Simulation summary

RuSe2 [C2/m] | r²SCAN+rVV10 | monolayer thickness between outermost atomic centers 3.31 Å | repeat distance per layer in the bulk 6.04 Å | closest interlayer contact distance 3.59 Å
Li4InAsO6 [C2], substitutional N impurity at the O site, 4c lattice site at (0.22, 0.3, 0.73) in reduced coordinates | r²SCAN with HSE06 band edges | full width at half maximum of the emission band at 300 K for electron capture at charge 0 0.76 eV
ordered Hg0.5Cd0.5S [Pmn2_1], S-on-Cd antisite | r²SCAN+rVV10 with HSE06 band edges (remark: further charges may be stable) | double donor level (+/2+) above Ev 0.19 eV | double donor level (+/2+) below Ec 1.05 eV | donor level (0/+) above Ev 0.78 eV | donor level (0/+) below Ec 0.46 eV
ThNF [R-3m], N vacancy | r²SCAN with HSE06 band edges | full width at half maximum of the emission band at 300 K for hole capture at charge +1 0.46 eV
cesium fluorosulfonate (CsSO3F) [P2_1/c], (0 1 0) face, OF termination above Cs, from the bulk band edges | DFT (r2SCAN) | E_vac − E_VBM 7.38 eV
Ge7Si9 [P1], (1-20) surface, ending in Ge3Si5 over Ge4Si4 | DFT (r2SCAN) | workfunction 4.86 eV
Bi3InO6 [R-3], substitutional Cl impurity at the O site, 18f (0.06, 0.2, 0.39) | r²SCAN with HSE06 band edges (remark: further charges may be stable) | transition level (-/+) above Ev 2.54 eV | transition level (-/+) below Ec 0.84 eV
post-perovskite magnesium metagermanate [Cmcm] | DFT (r2SCAN) | E_f -2.21 eV/atom; vs experiment: MgGeO3 (phase not stated): formation enthalpy -1208.3 kJ/mol (298 K)
tetragonal triiron boride(1 0 1) [I-4], a half-occupied layer of Fe termination above FeB and, on the other side, a half-occupied layer of Fe termination above B | DFT (r2SCAN) | average surface energy 2.67 J m-2 | isotropic part of the mean tensile surface stress 2.1 N/m
ordered In0.25Al0.75As(1 1 0) [P-43m], InAlAs2 termination above As, from the bulk band edges | DFT (r2SCAN) | electron affinity χ 3.57 eV
ReO3-type scandium(III) fluoride, substitutional Ce impurity at the Sc site | r²SCAN with HSE06 band edges | donor level (0/+) above Ev 4.87 eV | donor level (0/+) below Ec 3.92 eV
MnGaAl(0 0 1) [P4_2/mmc], a half-occupied layer of Mn termination above GaAl | DFT (r2SCAN) | isotropic surface stress f (tensile positive) 0.9 N/m
MgHg2S3 [Cmc21], interstitial S | hybrid DFT (HSE06) (remark: further charges may be stable) | transition level (3+/4+) above Ev 0.06 eV | transition level (3+/4+) below Ec 1.69 eV | triple donor level (2+/3+) above Ev 0.10 eV | triple donor level (2+/3+) below Ec 1.65 eV | transition level (0/2+) above Ev 0.76 eV | transition level (0/2+) below Ec 1.00 eV
Cr2Ga0.5Al0.5C [P6_3/mmc], random substitutional alloy | DFT (r2SCAN) | average sphere-integrated spin moment magnitude per Cr atom 1.78 μB | average sphere-integrated spin moment magnitude per Al atom 0.09 μB | average sphere-integrated spin moment magnitude per Ga atom 0.09 μB
Pr2Ta2O7Cl2(4 0 -1) [C2/m], Cl termination above O | DFT (r2SCAN) | outward relaxation of surface Cl atoms relative to the slab center 0.23 Å
Y3CuSnS7 [P63], neutral Cu vacancy, Cu-rich | DFT (r2SCAN) | energy of formation 1.40 eV